Simulation summary

According to HSE06, the (110) surface of InGaAlP3 (Cmc21) (3.9 Å film) has a calculated E$_g$ of 3.0 eV.